Computed values

non-crystalline SiO$_2$ with 4.1 surface OH groups per square nanometer, H2O adsorbed on a full inhibitor layer of bis(dimethylamino)dimethylsilane (bound by SiMe2(NMe2)2 + H* → SiC4H12N* + C2H7N; 2.1 per nm²), 1.45 nm² supercell; r2SCAN+rVV10 (remark: one patch of a glass that a learned potential made; the slab has a lower form); closest approach of the molecule's O to any surface H atom: 1.70 angstrom; closest approach of the molecule's H to any surface O atom: 1.75 angstrom; net molecular charge in the adsorbed state (Bader partitioning): 0.00 e
amorphous Si$_3$N$_4$ with 4.3×10¹⁴ cm⁻² NH$_2$ and 4.3×10¹⁴ cm⁻² NH, hexafluoroacetylacetone (enol) adsorbed, 1.16 nm² supercell; r2SCAN+rVV10 (remark: one patch of a glass that a learned potential made; the slab has a lower form); closest approach of the molecule's O to any surface H atom: 2.14 angstrom; net molecular charge in the adsorbed state (Bader partitioning): -0.13 e
non-crystalline Al$_2$O$_3$ with 7.2 surface OH groups per square nanometer, isopropoxodimethylaluminium adsorbed on a full inhibitor layer of bis(dimethylamino)dimethylsilane (bound by SiMe2(NMe2)2 + H* → SiC4H12N* + C2H7N; 1.8 per nm²), 1.11 nm² supercell; r2SCAN+rVV10 (remark: one patch of a glass that a learned potential made; the slab has a lower form); closest approach of the molecule's O to any surface H atom: 2.20 angstrom; closest approach of the molecule's Al to any surface O atom: 1.85 angstrom; elevation of the precursor's Al above the highest non-hydrogen atom of the undisturbed layer: -1.2 angstrom; net molecular charge in the adsorbed state (Bader partitioning): 0.03 e